DFT results

HSE06 ΔSCF on r2SCAN+rVV10 geometries gives an N atom (bonded to 2 H and C, and to Si of the surface) of intact adsorbed aniline on adsorbate-free 4H-SiC(11-20) surface (adsorbed at a surface density of 0.93 × 10¹⁴ per cm²) a N 1s core-level binding energy (CLBE, from the surface's pre-adsorption vacuum level, aligned to one measured peak) of 405.79 eV. HSE06 ΔSCF on r2SCAN+rVV10 geometries predicts that an N atom (bonded to O of the surface) of reacted NF3 (split into NO (with O from the slab, with no bond to the surface) and 3 × F (on Ga)) on pristine β-Ga2O3(010) (adsorbed at a surface density of 0.73 × 10¹⁴ per cm²) (remark: its lab check passed, but had no case like this; the surface is metastable, as it has a lower form; other products may be lower; less sure, as electrons probably drifted into a level that the hole pulls down; functionals disagree widely) has a N 1s core-level binding energy (CLBE, from the surface's pre-adsorption vacuum level, aligned to one measured peak) of 410.39 eV.